PBEsol run on chalcopyrite zinc tin antimonide, (110) surface plane, thickness t = 8.9 Å finished: electron affinity (EA) = 4.5 eV